| crystal | space group | system | theory | remark | room-temperature resistivity [μΩ cm] |
|---|---|---|---|---|---|
| Ir3Si2 | P-3m1 | - | DFT (PBEsol) | - | 4.0 |
| ZrHf2C2 | Immm | - | DFT (PBEsol) | - | 21.6 |
| Pt3Li2 | P-3m1 | - | r2SCAN meta-GGA | - | 5.1 |
| Sr4As2N | I4/mmm | - | r2SCAN meta-GGA | doubtful | 56.4 |
| Ru3Co2Al5 | P4/mmm | - | DFT (PBEsol) | - | 10.1 |
| ZrTiZn | P4/nmm | - | r2SCAN meta-GGA | - | 76.4 |
| Ta2MoCN2 | Ama2 | - | DFT (PBEsol) | - | 26.9 |
| dititanium nitride (Ti2N) | Pnnm | using the Zr2N cell parameters | DFT (PBEsol) | - | 85.5 |